[DFT (PBEsol)] orthorhombic Mo3CAs [No. 63]: V/N = 13.4 Å³ per atom
[PBEsol+SOC] tetragonal Al2FeB2 [No. 127]: magnetization M = 0.03 μB/atom